DFT results

## CuAuF₄ (P-1, triclinic), for T = 300 K
DFT-r2SCAN results
median v_g of heat-carrying phonons along the direction of lowest κ: 0.85 km s⁻¹
median phonon scattering time for heat-carrying modes in the direction of poorest heat conduction: 4.9 ps

## Ba₂CaAl₂As₄ (C2/m, monoclinic), for T = 600 K
r2SCAN+rVV10 results
median speed of heat-carrying phonons along the highest-κ direction: 1.5 km s⁻¹
median τ_ph (heat carriers, highest-κ direction): 4.0 ps

## LiVCl₄ (P-1, triclinic), for T = 300 K
r2SCAN+U+rVV10 results
median speed of heat-carrying phonons along the highest-κ direction: 2.3 km s⁻¹
median τ_ph (heat carriers, highest-κ direction): 3.0 ps

## O3-NaScO₂, for T = 600 K
DFT-r2SCAN results
median speed of heat-carrying phonons along the highest-κ direction: 3.3 km s⁻¹
median τ_ph (heat carriers, highest-κ direction): 1.1 ps

## La₂CuAlS₅ (Cmc2₁, orthorhombic), for T = 600 K
DFT-r2SCAN results
median v_g of heat-carrying phonons along the direction of lowest κ: 2.2 km s⁻¹
median phonon scattering time for heat-carrying modes in the direction of poorest heat conduction: 6.8 ps

## SrMnO2I (Cmcm), at 600 K
r2SCAN+U results
median v_g of heat-carrying phonons along the direction of lowest κ: 1.5 km s⁻¹
median phonon scattering time for heat-carrying modes in the direction of poorest heat conduction: 5.2 ps

## MnAlF5 (C2/c), at 300 K
r2SCAN+U results
median v_g of heat-carrying phonons along the direction of lowest κ: 2.0 km s⁻¹
median phonon scattering time for heat-carrying modes in the direction of poorest heat conduction: 0.82 ps

## zirconium chloride (P2/c, monoclinic), for T = 300 K
r2SCAN+rVV10 results
median v_g of heat-carrying phonons along the direction of lowest κ: 1.2 km s⁻¹
median phonon scattering time for heat-carrying modes in the direction of poorest heat conduction: 5.7 ps

## HoAsSe (Pnma, orthorhombic), for T = 600 K
DFT-r2SCAN results
median v_g of heat-carrying phonons along the direction of lowest κ: 1.6 km s⁻¹
median phonon scattering time for heat-carrying modes in the direction of poorest heat conduction: 5.9 ps

## TmPS (Pnma, orthorhombic), for T = 300 K
DFT-r2SCAN results
median speed of heat-carrying phonons along the highest-κ direction: 1.8 km s⁻¹
median τ_ph (heat carriers, highest-κ direction): 12 ps

## NaAsS₂ (P2₁/c, monoclinic), for T = 300 K
DFT-r2SCAN results
median v_g of heat-carrying phonons along the direction of lowest κ: 1.2 km s⁻¹
median phonon scattering time for heat-carrying modes in the direction of poorest heat conduction: 7.2 ps

## strontium lutetium oxide (Pnma, orthorhombic), for T = 600 K
DFT-r2SCAN results
median speed of heat-carrying phonons along the highest-κ direction: 2.0 km s⁻¹
median τ_ph (heat carriers, highest-κ direction): 3.0 ps

## Gd(SeO₃)Cl (Pnma, orthorhombic), for T = 300 K
DFT-r2SCAN results
median v_g of heat-carrying phonons along the direction of lowest κ: 1.5 km s⁻¹
median phonon scattering time for heat-carrying modes in the direction of poorest heat conduction: 8.0 ps

## SmSI-type hafnium chloronitride, for T = 600 K
r2SCAN+rVV10 results
median v_g of heat-carrying phonons along the direction of lowest κ: 1.5 km s⁻¹
median phonon scattering time for heat-carrying modes in the direction of poorest heat conduction: 75 ps

## CsGa₃(SeO₃)₂F₆ (P6₃mc, hexagonal), for T = 300 K
DFT-r2SCAN results
median speed of heat-carrying phonons along the highest-κ direction: 1.6 km s⁻¹
median τ_ph (heat carriers, highest-κ direction): 14 ps

## BaEr₂Se₄ (Pnma, orthorhombic), for T = 300 K
r2SCAN+rVV10 results
median v_g of heat-carrying phonons along the direction of lowest κ: 1.4 km s⁻¹
median phonon scattering time for heat-carrying modes in the direction of poorest heat conduction: 22 ps

## Cs₂PtC₂ (P-3m1, trigonal), for T = 300 K
DFT-r2SCAN results
median v_g of heat-carrying phonons along the direction of lowest κ: 0.98 km s⁻¹
median phonon scattering time for heat-carrying modes in the direction of poorest heat conduction: 6.6 ps

## Bi4Te5S (Cm), at 300 K
r2SCAN+rVV10 results
median v_g of heat-carrying phonons along the direction of lowest κ: 0.85 km s⁻¹
median phonon scattering time for heat-carrying modes in the direction of poorest heat conduction: 44 ps

## BaAl₄O₇ (Pmn2₁, orthorhombic), for T = 300 K
DFT-r2SCAN results
median speed of heat-carrying phonons along the highest-κ direction: 1.8 km s⁻¹
median τ_ph (heat carriers, highest-κ direction): 1.6 ps

## LiInF₄ (Pbcn, orthorhombic), for T = 300 K
DFT-r2SCAN results
median v_g of heat-carrying phonons along the direction of lowest κ: 1.7 km s⁻¹
median phonon scattering time for heat-carrying modes in the direction of poorest heat conduction: 8.5 ps

## MnGa₂TeO₈ (Cmmm, orthorhombic), for T = 300 K
r2SCAN+U results
median speed of heat-carrying phonons along the highest-κ direction: 3.7 km s⁻¹
median τ_ph (heat carriers, highest-κ direction): 11 ps

## GaS (P-6m2), at 600 K
r2SCAN+rVV10 results
median v_g of heat-carrying phonons along the direction of lowest κ: 1.4 km s⁻¹
median phonon scattering time for heat-carrying modes in the direction of poorest heat conduction: 31 ps

## strontium nitride chloride (R-3m, rhombohedral), for T = 600 K
DFT-r2SCAN results
median speed of heat-carrying phonons along the highest-κ direction: 1.9 km s⁻¹
median τ_ph (heat carriers, highest-κ direction): 2.4 ps

## CsTmZnSe₃ (Cmcm, orthorhombic), for T = 600 K
r2SCAN+rVV10 results
median v_g of heat-carrying phonons along the direction of lowest κ: 1.1 km s⁻¹
median phonon scattering time for heat-carrying modes in the direction of poorest heat conduction: 8.0 ps

## BaRhIrO₆ (P312, trigonal), for T = 600 K
DFT-r2SCAN results
median speed of heat-carrying phonons along the highest-κ direction: 1.9 km s⁻¹
median τ_ph (heat carriers, highest-κ direction): 2.1 ps

## AcSI (R-3m, rhombohedral), for T = 300 K
r2SCAN+rVV10 results
median v_g of heat-carrying phonons along the direction of lowest κ: 0.70 km s⁻¹
median phonon scattering time for heat-carrying modes in the direction of poorest heat conduction: 46 ps

## Bi2MgTe4 (R-3m), at 300 K
r2SCAN+rVV10 results
median v_g of heat-carrying phonons along the direction of lowest κ: 0.72 km s⁻¹
median phonon scattering time for heat-carrying modes in the direction of poorest heat conduction: 47 ps

## SrAuScS₃ (P2₁/m, monoclinic), for T = 300 K
DFT-r2SCAN results
median v_g of heat-carrying phonons along the direction of lowest κ: 1.2 km s⁻¹
median phonon scattering time for heat-carrying modes in the direction of poorest heat conduction: 9.7 ps

## MnPS4 (C2/m), at 300 K
r2SCAN+rVV10 results
median speed of heat-carrying phonons along the highest-κ direction: 3.7 km s⁻¹
median τ_ph (heat carriers, highest-κ direction): 12 ps

## YbCuW₂O₈ (P2/c, monoclinic), for T = 300 K
DFT-r2SCAN results
median speed of heat-carrying phonons along the highest-κ direction: 1.5 km s⁻¹
median τ_ph (heat carriers, highest-κ direction): 2.6 ps

## AgGa₅S₈ (P-42m, tetragonal), for T = 600 K
DFT-r2SCAN results
median v_g of heat-carrying phonons along the direction of lowest κ: 1.9 km s⁻¹
median phonon scattering time for heat-carrying modes in the direction of poorest heat conduction: 29 ps

## InCr₂F₆ (C2, monoclinic), for T = 300 K
r2SCAN+U results
median speed of heat-carrying phonons along the highest-κ direction: 1.3 km s⁻¹
median τ_ph (heat carriers, highest-κ direction): 1.9 ps